Simulation summary

Crystal; Symmetry; Case; Theory; Result
Al3GaSe6; R3; -; DFT-LDA; computed bandgap 0.29 eV
TaNb4C5; C2/m, no. 12; -; GGA-PBEsol; "mass per unit volume 9.260 g/cm^3; mean nearest-neighbor separation 2.211 angstrom; lattice constant a 10.43 angstrom; length of lattice vector b 3.142 angstrom; c lattice constant 7.703 angstrom; lattice angle β of the conventional cell 119.5 °"
Nb3AsP2; Cm; +1.5% biaxial strain in the (001) plane; GGA-PBE; mean atomic volume 16.8 Å³ per atom
Ba; Im-3m; -; WC; "average DOS within approximately ±0.2 eV of the Fermi level 1.220 states/eV per atom; Fermi-surface average of vF 3.694 10⁵ m/s; Drude ħω_p (rms average over x, y and z) 3.055 eV; orientationally averaged ρλ figure of merit 22.59 10⁻¹⁶ Ω m²"